Simulation summary

With LDA on r2SCAN+rVV10 geometries, we obtain for a free-standing (111) film of 8 cation layers cut from polar orthorhombic (Pca21) ZrO2 (polar axis c, with 1 × (OH⁻ added on the positive face and H⁺ added on the negative face) per 46 Å² cell) (remark: not checked against measurements; sensitive to the arrangement of H) a vacuum level at the polarization's positive face minus that at its negative face of 0.49 eV.
Calculations on Ru on Si's site in 4H-SiC in P63mc (4H polytype, hexagonal (h) Si site, neutral, averaged over directions) with HSE06 (partly with r2SCAN force constants) + T-matrix and Boltzmann transport (remark: the same calculation in r2SCAN missed its lab check; from a small supercell, whose images affect the defect strongly) yield a lattice thermal conductivity at 300 K (1e17 defects/cm³) of 466 W/(m K), a lattice thermal conductivity at 300 K (1e18 defects/cm³) of 432 W/(m K), a lattice thermal conductivity at 300 K (1e19 defects/cm³) of 337 W/(m K) and a lattice thermal conductivity at 300 K (1e20 defects/cm³) of 184 W/(m K).
Calculations on gaseous Ru(C2H4)(CO)3 (name: tricarbonyl(ethylene)ruthenium) with binary-encounter-Bethe (BEB) theory on Hartree-Fock orbitals with an ωB97M-V threshold (remark: not checked against measurements; Hartree-Fock's electronic state may differ from DFT's) yield a total electron-impact ionization cross section at 8 eV of 0.00383 Å², a total electron-impact ionization cross section at 10 eV of 0.351 Å², a total electron-impact ionization cross section at 12 eV of 1.04 Å², a total electron-impact ionization cross section at 15 eV of 2.41 Å², a total electron-impact ionization cross section at 20 eV of 5.25 Å² and a total electron-impact ionization cross section at 30 eV of 10.8 Å².
With rev-vdW-DF2 on r2SCAN+rVV10 geometries, we obtain for the reaction B-O + H2O → B-OH + H-O of one molecule with one B-O bond in borosilicate glass with a 4:15 molar ratio of boron to silicon (model composition Si₃₀B₈O₇₂) (one typical site, d(B–O) = 1.36 Å, ∠B–O–Si = 125°, attacked B coordination 3 O, leaving O coordination 1 B + 1 Si) (remark: barely checked against measurements; the glass is a bond-switching model; probably about 0.2 eV too low, to judge by coupled cluster on molecules) a transition-state energy (relative to the free gas and the empty glass) of 0.71 eV and an activation barrier (from the molecule's lowest state beside the bond) of 1.08 eV.
With optB88-vdW//rev-vdW-DF2, we obtain for COOH(ads) on the mixed Ni–Si termination of NiSi(010) (unit cell edges b < a < c) (remark: the same calculation in rev-vdW-DF2 missed its lab check) a formation energy (against H2O(g), CH4(g) and H2(g)) of 0.91 eV.
With a collision-limit estimate on r2SCAN-D4//PBE0-D3(BJ), we obtain for the gas-phase reaction AuBr → Au + Br (remark: not checked against measurements) a log10 of an upper bound on the high-pressure rate constant in s⁻¹ (200 °C) of -14.9, a log10 of an upper bound on the high-pressure rate constant in s⁻¹ (300 °C) of -9.8 and a log10 of an upper bound on the high-pressure rate constant in s⁻¹ (400 °C) of -6.2.
With rev-vdW-DF2, we obtain for CH₂NCH adsorbed on the Si-terminated CoSi₂(111) surface (remark: this method missed its lab check) a formation energy (against CH4(g), NH3(g) and H2(g)) of 2.94 eV.
Calculations on a two-atom system of uncharged Rb and Lu in free space (energies in the center-of-mass system, collision at zero impact parameter, lowest state found) with scalar-relativistic LDA (remark: not checked against measurements) yield a distance of closest approach (at 1 eV) of 2.457 Å, a distance of closest approach (at 3 eV) of 2.154 Å, a distance of closest approach (at 10 eV) of 1.806 Å, a distance of closest approach (at 30 eV) of 1.497 Å, a distance of closest approach (at 100 eV) of 1.182 Å and a distance of closest approach (at 300 eV) of 0.925 Å.
Calculations on the gas-phase dissociation MoCpCl(CO)3⁺ → MoCp(CO)3⁺ + Cl with ωB97M-V//ωB97X-D3(BJ) (remark: not checked against measurements) yield a dissociation energy at 0 K of 2.98 eV.
Calculations on In substituting for Al in B3 AlP (neutral, defect concentration 1 × 10²⁰ cm⁻³) with r2SCAN + T-matrix and Boltzmann transport (remark: this method missed its lab check) yield a lattice thermal conductivity at 300 K (with only the defect's mass change) of 47.5 W/(m K) and a lattice thermal conductivity at 300 K (with only the defect's force-constant change) of 90.8 W/(m K).
With r2SCAN with half a core hole, we obtain for the mean spectrum of 8 random O atoms in amorphous In-Ga-Zn oxide (In:Ga:Zn = 3:1:1) (defect-free, quenched sample 4, 1 eV broadening, energy scale calibrated to ZnO's measured peak) (remark: such values missed their lab check; a learned potential made the glass) an onset of the O K-edge absorption (where the cross-section reaches 0.25 Mb) of 531.61 eV, a centroid of the O K-edge absorption (over 528 to 548 eV) of 538.64 eV, a peak energy of the O K-edge absorption (1st of 2 peaks) of 533.9 eV and a peak energy of the O K-edge absorption (2nd of 2 peaks) of 537.6 eV.
Calculations on the (111) coherent twin boundary in cubic GaAs in F4̄3m, cubic (rotational twin, out-of-plane strain of −3%, with the work done against the resulting stress, held constant, included, one boundary per 35 Å) with TASK on r2SCAN geometries (remark: not checked against measurements; a shift away from the gap comes only from the repetition) yield a calculated band gap narrowing of 0.050 eV, a valence band edge relative to the perfect crystal's of -0.006 eV and a conduction band edge relative to the perfect crystal's of -0.055 eV.
Calculations on BCl3 adsorbed on amorphous HfO₂ with 6.7 OH/nm² (1.19 nm² supercell) with transition-state theory on optB88-vdW//r2SCAN+rVV10 (remark: not checked against measurements; includes a surface proton's move; one patch of a glass that a learned potential made) yield a Arrhenius activation energy of molecular desorption (250 °C) of 2.01 eV, a log10 of the rate constant of molecular desorption in s⁻¹ (150 °C) of -6.6, a log10 of the rate constant of molecular desorption in s⁻¹ (250 °C) of -2.0, a log10 of the rate constant of molecular desorption in s⁻¹ (350 °C) of 1.1 and a log10 of the rate constant of molecular desorption in s⁻¹ (450 °C) of 3.3.
With PBEsol + Landauer transport, we obtain for the C11b MoSi2(110) / 15.5 O atoms per nm² / C11b MoSi2(110) junction (listed from the bottom up, close-packed rows parallel) (remark: the same calculation in r2SCAN missed its lab check on sharp joins of pure metals; an idealized interface; sensitive to the cell, as the crystal has few channels; its magnetic state is unsure; a lower structure may exist) a specific resistance of 39.2 fΩ m², a mean electron reflection probability of 82.6 % and a Landauer conductance per area of 0.02107 ×10¹⁵ S/m².
With r2SCAN+rVV10, we obtain for the reaction Si-O + H2S → Si-SH + H-O of one molecule with one Si-O bond in amorphous SiO2 (at one 1.62 Å bond picked as typical, with the attacked Si bonded to 4 O, and the leaving O to 2 Si at an angle of 128° to the bond) (remark: barely checked against measurements; a learned potential made the glass; probably about 0.2 eV too low, to judge by coupled cluster on molecules) a transition-state energy (relative to the free gas and the empty glass) of 1.92 eV and an activation barrier (from the molecule's lowest state beside the bond) of 1.45 eV.
Calculations on polar orthorhombic (Pca21) ZrO2 with Y on 6.25% of the cation sites, Ti on 3.12% of the cation sites and compensating vacancies on 1.56% of the O sites (stress-free, one quasi-random Zr29Y2TiO63 cell, lowest unconstrained path found for polarization reversal in 32 formula units) with r2SCAN (remark: not checked against measurements) yield a switching barrier of 15.3 meV per formula unit.
With harmonic transition-state theory on r2SCAN+rVV10//rev-vdW-DF2, we obtain for CHCCHCHC* → CHCCH* + CHC* on the N-terminated ε-TaN(101̄1) surface (remark: the same calculation in rev-vdW-DF2 missed its lab check on barriers; the barrier may be far too high, as the path may not begin at the reactant's lowest pose) a log10 of the forward rate constant in s⁻¹ (200 °C) of -1.2, a log10 of the forward rate constant in s⁻¹ (300 °C) of 1.2, a log10 of the forward rate constant in s⁻¹ (400 °C) of 3.0 and a log10 of the backward rate constant in s⁻¹ (300 °C, per site at unit coverages) of -2.1.
With DD-RSH-CAM, we obtain for interstitial P in rutile MgF₂ (remark: a lower state may be missing; the host's gap may be too wide; this method missed its lab check) a transition level above valence band (+3/+2) of 7.55 eV, a transition level below conduction band (+3/+2) of 6.66 eV, a transition level above valence band (+2/+1) of 7.94 eV, a transition level below conduction band (+2/+1) of 6.26 eV, a transition level above valence band (+1/0) of 9.20 eV and a transition level below conduction band (+1/0) of 5.01 eV.
Calculations on an H atom (of a hydroxyl; nearest O at 0.989 and 1.71 Å; its O has Ga at 2.01 Å (which has 5 O), Ga at 2.12 Å (6 O), In at 2.26 Å (5 O)) at interstitial H (charge +1; as a hydroxyl; nearest metals Ga at 2.4 Å, Ga at 2.5 Å, Ga at 2.6 Å, Ga at 2.6 Å and In at 2.7 Å) in In-Ga-Zn oxide (amorphous, 1:4:1 metal atomic ratio) with LAK on r2SCAN geometries (remark: such values missed their lab check, which had only other elements; a learned potential made the glass) yield a quadrupole coupling C_Q of ²H of 0.216 MHz and a field-gradient asymmetry η of 0.07.
With rev-vdW-DF2, we obtain for the reaction CH2CH(CH)O* + O* → CH2CH(C)O* + OH* on Mo(111) (remark: not checked against measurements) a reaction energy (each species adsorbed separately) of -0.11 eV.
With ωB97M-V//ωB97X-D3(BJ), we obtain for the gas-phase dissociative ionization e⁻ + GeH2MeCl → GeH2Cl + CH3⁺ + 2 e⁻ (remark: not checked against measurements) a thermochemical threshold energy at 0 K of 13.10 eV.
With PBEsol, we obtain for the band of the bend of GeH bonded to B, Ge and two Si (2 modes per cell) at the reacting site after the step BH3(g) → BH2* + H* (at the two atoms of one dimer (bare Ge and bare Ge)) on clean 2×1-reconstructed Si(001) surface (cell area 2.4 nm²) (remark: not checked against measurements; the product may have lower forms) an infrared intensity (per cell, field normal to the surface) of 0.6 km/mol.
Calculations on GaMe3 adsorbed on amorphous Al2O3 with 7.2 F per nm² (undissociated, 0.90 molecules/nm²) with r2SCAN+rVV10 (remark: one small patch, and a learned potential made the glass; the surface is metastable, as it has a lower form; at best metastable, as a reacted form is lower in r2SCAN+rVV10; a bond of the surface opens) yield a shortest bond from adsorbate Ga to surface O of 2.16 Å, a shortest bond from adsorbate C to surface Al of 2.09 Å and a largest change in Ga-C bond length on adsorption of 0.237 Å.
Calculations on the splitting of a free CBr₃I molecule into neutral CBr₃ and I fragments with PBE0-D3(BJ)//ωB97X-D3(BJ) (remark: not checked against measurements) yield a bond dissociation energy at 0 K of 1.56 eV.
Calculations on the aqueous cleavage of the Sb-O bond of Sb(OH)2-OSb(OH)2 (a cluster model of the native oxide of a III-V compound of Sb) by F⁻ (microsolvated by 3 extra waters, 1 mol/L etchant, associative route) with ωB97M-V/SMD//B3LYP-D4 (remark: this method missed its lab check) yield a Gibbs energy of the reactant complex relative to the separated reactants (25 °C) of 30.1 kJ/mol, a Gibbs energy of the first transition state relative to the separated reactants (Sb-F forms, 25 °C) of 31.1 kJ/mol, a Gibbs energy of the first intermediate relative to the separated reactants (adduct, 25 °C) of 19.6 kJ/mol, a Gibbs energy of the second transition state relative to the separated reactants (2 H transfers, 25 °C) of 66.0 kJ/mol, a Gibbs energy of the second intermediate relative to the separated reactants (adduct, 25 °C) of 57.9 kJ/mol and a Gibbs energy of the third transition state relative to the separated reactants (H transfer, 25 °C) of 62.0 kJ/mol.
Calculations on the conversion of adsorbed Hf(NH₃)I₃ to adsorbed Hf(NH₂)(HI)I₂ on the Hf/N-terminated HfN(100) surface with rev-vdW-DF2 (remark: this method missed its lab check; the program warned about an electronic state) yield an activation barrier from the adsorbed reactant of 1.60 eV.
Calculations on interstitial Na in cubic Sc₂O₃ with HSE06 yield a distance from the Na atom to its nearest neighbour, O (charge +1) of 2.22 Å and a distance from the Na atom to its nearest neighbour, O (charge 0) of 2.19 Å.
Calculations on the product complex of the gas-phase protolysis Rh(acac)(cod) + N2H4 → Rh(NH2NH)(cod) + Hacac (singlet; Hacac: acetylacetone (enol), acac: acetylacetonate, cod: 1,5-cyclooctadiene) with PW6B95-D3(BJ)//ωB97X-D3(BJ) (remark: not checked against measurements) yield an enthalpy at 298 K relative to the separated reactants of 62.4 kJ/mol.
Calculations on an O atom (bonded to 2 Ga and 1 Zn; 3.51 Å from the defect) at interstitial H (charge +1; as a hydroxyl; nearest metals Zn at 2.4 Å, Zn at 2.5 Å, Zn at 2.5 Å, Zn at 2.6 Å and Ga at 2.8 Å) in amorphous In-Ga-Zn oxide (In:Ga:Zn = 1:3:6) with HSE06 on r2SCAN geometries (remark: such values missed their lab check; a learned potential made the glass) yield a quadrupole coupling C_Q of ¹⁷O of 5.06 MHz.
Calculations on loss of the cyclic CCHCHCHCH ligand from adsorbed Ru(cyclo-CCHCHCHCH) to the Ru(101̄5) surface, leaving Ru* with r2SCAN+rVV10//rev-vdW-DF2 (remark: the same calculation in rev-vdW-DF2 missed its lab check) yield an activation barrier from the adsorbed reactant of 0.94 eV.
Calculations on a C atom (bonded to 3 H and Si; one of 3 alike) of intact adsorbed SiMe3Cl on bare Cu(111) (coverage 1.14 per nm²) with r2SCAN ΔSCF on r2SCAN+rVV10 geometries (remark: not checked against measurements; the hole is probably overscreened in this small cell) yield a core-level C 1s binding-energy shift (relative to C bonded to 3 H and Si in gaseous SiMe3Cl, after adding the adsorbate-free surface's work function) of -0.90 eV and a final-state (screening) part of the C 1s shift (relative to C bonded to 3 H and Si in gaseous SiMe3Cl, after adding the adsorbate-free surface's work function) of -1.80 eV.
Calculations on gaseous W(CO)3 with PBE0-D3(BJ) yield a W-C distance (centre to ligand) of 1.894 Å, an intrinsic atomic orbital charge on the central W of 0.24 e and a Bader charge on the central W of 1.20 e.